Calculated properties

Q: What does r²SCAN give for a Ga atom (neighbours O at 1.84, 1.85, 1.86 and 1.88 Å; nearest metal Ga at 3.10 Å; 4.0 Å from the defect) at an O vacancy (charge +1; the missing O was bonded to 3 Ga; nearest metals Ga at 1.7 Å, Ga at 1.9 Å, Ga at 2.0 Å, Ga at 3.1 Å and Ga at 3.4 Å) in amorphous Ga2O3 (remark: not checked against measurements; a learned potential made the glass; this method's Ga and In couplings were 30 to 70% too small in two measured radicals; the isotropic part lacks core polarization; this form is never the stable one in HSE06)?
A: The isotropic ⁶⁹Ga hyperfine coupling is 127 MHz, the principal ⁶⁹Ga hyperfine value (smallest in size) is 124 MHz, the principal ⁶⁹Ga hyperfine value (middle in size) is 124 MHz and the principal ⁶⁹Ga hyperfine value (largest in size) is 134 MHz.